Calculated properties

WCl5 adsorbed on amorphous Si3N4 with 4.3 NH2 and 4.3 NH per nm² (1.16 nm² cell) was studied in transition-state theory on rev-vdW-DF2//r²SCAN+rVV10 (remark: not checked against measurements; includes a surface proton's move; one patch of a glass that a learned potential made; the slab has a lower form), where its Ea(molecular desorption, 250 °C) in the Arrhenius rate law equals 1.99 eV, its log10 k_des (k_des in s⁻¹) for desorption of the intact molecule at 150 °C equals -4.9, its log10 k_des (k_des in s⁻¹) for desorption of the intact molecule at 250 °C equals -0.3, its log10 k_des (k_des in s⁻¹) for desorption of the intact molecule at 350 °C equals 2.7 and its log10 k_des (k_des in s⁻¹) for desorption of the intact molecule at 450 °C equals 4.9. Within transition-state theory on ωB97M-V//r²SCAN+rVV10, MoO2Cl2 adsorbed on a full inhibitor layer of benzotriazole (bound by benzotriazole + OH* → C6H4N3* + H2O; 2.1 per nm²), less one molecule per cell, on amorphous SiO2 with 4.1 OH per nm² (1.45 nm² cell) (remark: not checked against measurements; a better pose may have been missed; one patch of a glass that a learned potential made; the reference layer relaxed to a lower form; the slab has a lower form; with estimated vibrations) is found to have an Ea(molecular desorption, 400 °C) in the Arrhenius rate law of 0.93 eV, a log10 k_des (k_des in s⁻¹) for desorption of the intact molecule at 250 °C of 8.5, a log10 k_des (k_des in s⁻¹) for desorption of the intact molecule at 400 °C of 10.5 and a log10 k_des (k_des in s⁻¹) for desorption of the intact molecule at 550 °C of 11.8. Bis(ethylcyclopentadienyl)ruthenium adsorbed on a full inhibitor layer of 3-hexyne (bound by hexyne → C6H9* + ½ H2; 3.4 per nm²) on clean (110) facet of W (1.48 nm² surface unit cell) was studied in transition-state theory on optB88-vdW//r²SCAN+rVV10 (remark: not checked against measurements; with estimated vibrations), where its Ea(molecular desorption, 250 °C) in the Arrhenius rate law equals 0.85 eV, its log10 k_des (k_des in s⁻¹) for desorption of the intact molecule at 150 °C equals 8.1, its log10 k_des (k_des in s⁻¹) for desorption of the intact molecule at 250 °C equals 10.1 and its log10 k_des (k_des in s⁻¹) for desorption of the intact molecule at 350 °C equals 11.4. Mo(C6H6)2 adsorbed on a full inhibitor layer of acetylacetone (enol) (bound by Hacac + OH* → C5H7O2* + H2O; 3.6 per nm²) on amorphous Al2O3 with 7.2 OH per 100 Å² of surface (1.11 nm² surface unit cell) was studied in transition-state theory on optB88-vdW//r²SCAN+rVV10 (remark: not checked against measurements; a structure isn't fully relaxed; one patch of a glass that a learned potential made; the slab has a lower form; with estimated vibrations), where its Ea(molecular desorption, 250 °C) in the Arrhenius rate law equals 0.70 eV, its log10 k_des (k_des in s⁻¹) for desorption of the intact molecule at 150 °C equals 8.1, its log10 k_des (k_des in s⁻¹) for desorption of the intact molecule at 250 °C equals 9.7 and its log10 k_des (k_des in s⁻¹) for desorption of the intact molecule at 350 °C equals 10.7.